MgTiNb₂O₈ (C2, monoclinic) was studied in AM05, where its calculated widest DOS gap near the Fermi level EF equals 2.626 eV and its calculated HOMO-LUMO energy gap ΔEHL equals 2.626 eV. Within r2SCAN+SOC, W₃Mo₄ (I4/mmm, tetragonal) is found to have a DOS within ~0.4 eV of EF of 0.511 states/eV per atom. A (110) film of Sr4Mg3 (about 9 Å thick, with Zn for the outermost Mg) was studied in OFR2, where its work function equals 2.53 eV. A magnesium substitutional on scandium in ScHf₂Pt₂ (P4/mbm, tetragonal) (1 out of 6) was studied in r2SCAN+SOC, where its substitution energy E_sub equals 0.19 eV. MgLa₃Al(001) surface (Cmcm, orthorhombic) (8.2-Å-thick slab) was studied in BLYP, where its work function equals 2.02 eV. MgLaAu₂Zn₂ (C2/m, monoclinic) was studied in SevenNet-l3i5 (machine-learned potential), where its K0 equals 75 GPa. LaY₂ScP₄ (P2/m, monoclinic) was studied in BEEF-vdW, where its DOS within ~0.4 eV of EF equals 0.117 states/eV per atom. Within DFT-r2SCAN, Co₂NiAg(110) surface (P4mm, tetragonal) (3.7-Å-thick slab) is found to have a DOS within ~0.2 eV of EF of 0.939 states/eV per atom, a spin polarisation near the Fermi level of -69.82 % and a largest atomic spin magnetic moment of 2.042 Bohr magnetons.